Calculated properties

1. aqueous [SiO(C7H4O3)(OH)2]²⁻, tetrahedral, singlet, ligand bound by 1 phenolic O; ligand, in any protonation state: salicylate: ωB97M-V/SMD//B3LYP-D4 with no outer waters WBI(Si–O), ligand phenolic group 0.59, Wiberg bond index (WBI) of the Si–oxo bond 1.11, minimum Si–OH Wiberg bond order 0.67, maximum Si–OH Wiberg bond index 0.71